Computed values

Within PBE+D3(BJ), Mg4I7Br (P3m1, trigonal) is found to have an enthalpy of formation of -1.41 eV atom⁻¹.
Within PBE0@PBE, Cd9Zn2HgS12 (Cm, monoclinic) is found to have a calculated band-gap energy of 2.80 eV.
VCoSi (F-43m) was studied in HSE06 (remark: doubtful: the run may have ended in a false, metastable or unconverged electronic or spin state), where its calculated direct gap Eg,dir equals 1.934 eV.
Within GGA-PBEsol, Sb4AsPS4 (Cm, monoclinic) is found to have a minimum interatomic distance of 2.330 Å.
Within GGA-PBE, YLuAsBi (R3m, rhombohedral) is found to have an a of 4.222 Å, a lattice parameter c of 21.14 Å, a crystal density of 8.361 g/cm³, an avg. NN distance rNN of 2.949 Å and a minimum interatomic distance of 2.888 Å.
a (110)-oriented alpha-tin(II) sulfide surface (Pnma, orthorhombic) (3.8 Å film) was studied in GGA-PBE, where its avg. NN distance rNN equals 2.592 Å, its separation of the film's two opposite outermost atomic planes equals 2.886 Å and its minimum interatomic distance equals 2.575 Å.
A V(Nb)⁰ center (site 3 of 3) in TaNb3N4 (Pmm2, orthorhombic) (32-atom cell, from the pure elements) was studied in GGA-PBEsol, where its E_f equals 2.18 eV.
PtNiSiGe (P2_1, monoclinic) was studied in PET-OMat-S (machine-learned potential), where its enthalpy of formation equals -0.45 eV atom⁻¹.
Within GGA-PBE, WC-type MoN (P-6m2) is found to have an a of 2.870 Å, a lattice parameter c of 2.848 Å, a crystal density of 8.985 g/cm³, an avg. NN distance rNN of 2.185 Å and a minimum interatomic distance of 2.185 Å. Measurements on it find a = 2.87, c = 2.81 Å (Bh). Measurements on MoN (hexagonal) find a density of 9.18 g/cm³ (theoretical (full) density).
K2TaNbO6 (Fm-3m, cubic) was studied in GGA-PBEsol, where its volume per atom equals 12.6 Å3/atom.
Within GGA-PBE, a B(i)⁰ center in Ba3N (P-31m, trigonal) (24-atom cell) is found to have a mean density of states in a window of roughly ±0.4 eV centred on EF of 0.918 states/eV per atom.
a (010)-oriented InAlN2 surface (Pmc2_1, orthorhombic) (11.6 Å film) was studied in PBE0@PBE, where its EA equals 3.68 eV.
A two-dimensional crystal of aluminum monoselenide (C2/m, monoclinic) (1 layer) was studied in PBEsol+D3(BJ), where its EA equals 3.40 eV.
Within GGA-PBEsol, the (0001) surface of corundum-type In2O3 (R-3c) (4.9 Å film) is found to have a calculated band-gap energy of 1.12 eV. Experimentally, bulk In2O3 (corundum type, R-3c) has a band gap of 3.0 eV (approximate).
Within GGA-PBEsol, an O(i)⁰ center in Zr3TiO8 (I-42m, tetragonal) (24-atom cell) is found to have a maximum displacement of a host atom from its unrelaxed position of 0.688 Å.
NaLuO2 (I4_1/amd, tetragonal) was studied in WC, where its calculated band-gap energy equals 4.14 eV.